Calculated properties

(010) double perovskite Ca2NiWO6 surface, 11.0-Å-thick slab
functional: HLE16
electron affinity (EA): 6.29 eV

tetragonal Cu2MnSiS4 (space group I-42m, tetragonal)
functional: DFT-HSE06
calculated band-gap energy: 2.59 eV

TaNb2Ru3GeSi2 (space group Amm2)
functional: PET-MAD-S 1.6 (machine-learned potential)
remark: doubtful: the cell and its end members may not have kept one structure
Ta3Ru3GeSi2–Nb3Ru3GeSi2 mixing energy (P-62m endmembers as reference): -1.169 meV/atom

(001) monoclinic Pd8Cu2In surface (space group C2/m, monoclinic), 11.8-Å-thick slab
functional: r2SCAN+rVV10
calculated band-gap energy: 0.00 eV

triclinic Pd4PtNiGe3 (space group P1, triclinic), neutral germanium monovacancy (V_Ge) (site 1 of 3), 27-atom simulation cell
functional: DFT-PBEsol
near-Fermi-level density of states (DOS, window half-width ≈ 0.4 eV): 0.417 states/eV per atom

trigonal MgCd2Zn3S6 (space group P31m, trigonal)
functional: MACE-MPA-0 (machine-learned potential)
bulk modulus K: 59 GPa

(101) tetragonal Sc3Zn2In surface (space group P4/mmm, tetragonal), 9.5-Å-thick slab
functional: TM
remark: doubtful: it includes the strain energy of another functional's geometry
surface energy per unit area: 1.70 J/m^2

monoclinic Pb7Se5Te2 (space group C2/m, monoclinic), substitutional bismuth impurity at the lead site (Bi_Pb) (site 1 of 4), 1 of 21 replaced
functional: PET-MAD-S 1.6 (machine-learned potential)
substitution energy: 1.01 eV

(010) monoclinic CuSnBiTe3 surface (space group P21/m, monoclinic), 8.5-Å-thick slab
functional: BEEF-vdW
remark: doubtful: it includes the strain energy of another functional's geometry
surface energy per unit area: 0.21 J/m^2

(101) tetragonal Zr2TiZn3 surface (space group P4/mmm, tetragonal), 9.2-Å-thick slab
functional: DFT-r2SCAN
near-Fermi-level density of states (DOS, window half-width ≈ 0.2 eV): 0.969 states/eV per atom

(010) monoclinic Gd2Si2O7 surface (space group P21/c, monoclinic), 11.0-Å-thick slab
functional: DFT-r2SCAN
surface energy per unit area: 1.11 J/m^2

tetragonal MgRh4Zn2In (space group P4/mmm, tetragonal), neutral magnesium monovacancy (V_Mg), 32-atom host supercell, chemical potentials taken from the elemental phases
functional: r2SCAN+D3(BJ)-ATM
defect formation energy: 3.43 eV

Nb3S (space group C2), N substituting for S, 1 in 8
functional: N12
remark: doubtful: it includes the strain energy of another functional's geometry
substitution energy: 1.80 eV

rhombohedral ordered Mg0.5Cd0.5Se0.25Te0.75 (space group R3m, rhombohedral), substitutional bismuth impurity at the tellurium site (Bi_Te) (site 1 of 3), 1 of 12 replaced
functional: DFT-r2SCAN
lattice parameter a: 4.501 angstrom
unit-cell parameter c: 44.75 angstrom
average distance from the dopant site to its 4 nearest neighbors: 2.848 angstrom
atomic volume change ΔΩ/Ω0: 0.347 %

InFeB2O6 (space group R-3), Mg substituting for In, 1 in 7
functional: DFT-r2SCAN
remark: not the ground state
lattice parameter a: 4.724 angstrom
unit-cell parameter c: 14.96 angstrom
average distance from the dopant site to its 6 nearest neighbors: 2.150 angstrom
atomic volume change ΔΩ/Ω0: -0.906 %

rhombohedral CuInS2 (space group R3m, rhombohedral), neutral copper on the indium site (Cu_In), 28-atom host supercell, chemical potentials taken from the elemental phases
functional: DFT (LDA)
remark: doubtful: it includes the strain energy of another functional's geometry
defect formation energy: 0.49 eV